Calculated properties

formula & case & functional & remark & initial-state zinc 1s core-electron binding energy minus its mean value in the film without defects [eV] & initial-state Zn 1s core-level binding energy shift relative to the same atom in the defect-free structure [eV] \\
\hline
amorphous InGaZnO$_4$ with a low mass density of 5.24 g cm⁻³ & Zn atom (with a share of the trapped electrons; neighbours O at 1.89 and 1.95 Å; nearest metal Zn at 2.56 Å; 1.77 Å from the defect) at an O vacancy holding one H (charge -1; as H on metal; the missing O was bonded to 1 In and 2 Zn; nearest metals In at 1.7 Å, Zn at 1.8 Å, Zn at 1.9 Å, Zn at 2.5 Å and Zn at 3.2 Å) & r²SCAN & not checked against measurements; a learned potential made the glass; metals trap two of the electrons, and in HSE06 such forms are almost never as stable as charge +1; without the cell's charged background, about 0.2 eV higher per unit of positive charge; with the core hole its sign may differ & 0.95 & 0.95 \\
amorphous ternary oxide containing indium and zinc in a mole ratio of 1 to 5 & Zn atom (bonded to 4 O; to 5 O without the defect; 2.55 Å from the defect) at an O vacancy (charge +2; the missing O was bonded to 3 In and 2 Zn; nearest metals In at 2.5 Å, In at 2.5 Å, Zn at 2.5 Å, In at 2.6 Å and Zn at 2.7 Å) & r²SCAN & not checked against measurements; a learned potential made the glass; without the cell's charged background, about 0.2 eV higher per unit of positive charge; with the core hole its sign may differ & -0.26 & 0.24 \\
amorphous Ga-Zn oxide (Ga:Zn = 1:2) & Zn atom (bonded to 4 O; 3.26 Å from the defect) at interstitial H (charge -1; as a hydroxyl; nearest metals Zn at 2.5 Å, Zn at 2.7 Å, Zn at 2.8 Å, Ga at 2.9 Å and Ga at 3.0 Å) & r²SCAN & not checked against measurements; a learned potential made the glass; it may ionize in a larger cell; metals trap two of the electrons, and in HSE06 such forms are almost never as stable as charge +1; without the cell's charged background, about 0.2 eV higher per unit of positive charge; with the core hole its sign may differ & 0.22 & 0.02 \\
a-In–Ga–Zn–O with cation ratio In:Ga:Zn = 1:1:2 & Zn atom (bonded to 4 O; 3.14 Å from the defect) at interstitial H (charge -1; as H on metal; nearest metals In at 1.8 Å, In at 2.0 Å, In at 2.9 Å, Zn at 3.0 Å and Zn at 3.0 Å) & r²SCAN & not checked against measurements; a learned potential made the glass; usually not the lowest form at this charge; includes a lasting rearrangement of the glass; without the cell's charged background, about 0.2 eV higher per unit of positive charge; with the core hole its sign may differ & -0.16 & 0.14 \\
amorphous In-Ga-Zn oxide (In:Ga:Zn = 1:3:6) & Zn atom (bonded to 4 O; 3.34 Å from the defect) at interstitial H (charge +1; as a hydroxyl; nearest metals Zn at 2.4 Å, Zn at 2.5 Å, Zn at 2.6 Å, Zn at 2.8 Å and Zn at 2.9 Å) & r²SCAN & not checked against measurements; a learned potential made the glass; includes a lasting rearrangement of the glass; without the cell's charged background, about 0.2 eV higher per unit of positive charge; with the core hole its sign may differ & -0.48 & -0.03 \\
amorphous ternary oxide containing indium and zinc in a mole ratio of 1 to 3 & Zn atom (bonded to 3 O; to 4 O without the defect; 2.52 Å from the defect) at an O vacancy holding one H (charge +1; as H on metal; the missing O was bonded to 1 In and 3 Zn; nearest metals Zn at 1.9 Å, Zn at 1.9 Å, Zn at 2.5 Å, In at 2.7 Å and In at 3.3 Å) & r²SCAN & not checked against measurements; a learned potential made the glass; the structure isn't a minimum in HSE06; without the cell's charged background, about 0.2 eV higher per unit of positive charge; with the core hole its sign may differ & 0.91 & 0.81 \\
amorphous In-Zn oxide (In:Zn = 1:1) & Zn atom (neighbours O at 1.92, 1.96 and 2.00 Å; H at 1.69 Å; nearest metal Zn at 3.01 Å; 1.69 Å from the defect) at interstitial H (charge -1; as H on metal; nearest metals Zn at 1.7 Å, Zn at 1.8 Å, In at 2.2 Å, Zn at 3.3 Å and Zn at 3.3 Å) & r²SCAN & not checked against measurements; a learned potential made the glass; usually not the lowest form at this charge; includes a lasting rearrangement of the glass; without the cell's charged background, about 0.2 eV higher per unit of positive charge; with the core hole its sign may differ & 0.35 & 0.46 \\
amorphous ternary oxide containing indium and zinc in a mole ratio of 2 to 1 & Zn atom (with a share of the trapped electrons; neighbours O at 1.90, 1.94 and 2.19 Å; nearest metal In at 2.72 Å; 1.76 Å from the defect) at an O vacancy holding one H (charge -1; as H on metal; the missing O was bonded to 3 In and 1 Zn; nearest metals Zn at 1.8 Å, In at 1.8 Å, In at 2.2 Å, Zn at 2.9 Å and In at 3.2 Å) & r²SCAN & not checked against measurements; a learned potential made the glass; it may ionize in a larger cell; metals trap two of the electrons, and in HSE06 such forms are almost never as stable as charge +1; without the cell's charged background, about 0.2 eV higher per unit of positive charge; with the core hole its sign may differ & 0.70 & 0.85 \\